- monolayer boron phosphide on a polar monolayer of CuInP2Se6, 2×2 on 1×1 cells, the polar layer strained to fit, as the polar layer's dipole switches from away from boron phosphide to toward it: HSE06 on r²SCAN+rVV10 geometries (remark: not checked against measurements) change in the valence band offset (boron phosphide's edge minus the polar layer's) -0.333 eV, change in the conduction band offset (boron phosphide's edge minus the polar layer's) -0.444 eV, change in the mean electrostatic potential at boron phosphide's atoms relative to the polar layer's 0.370 V